Within HSE06, Ca2BiSbO6 in #148 is found to have an energy at which optical absorption first reaches 10 per micrometre of 4.258 eV, a reflectance (589 nm) of 11.91 %, a refractive index n (λ = 589 nm) of 2.054, an extinction coefficient κ (λ = 589 nm) of 0.000, a refractive index n (λ = 193 nm) of 2.310 and an extinction coefficient κ (λ = 193 nm) of 1.052.